PET-OMat-S (machine-learned potential) run on Ga5N2As3 in R3m, #160 finished: formation energy = -0.10 eV/atom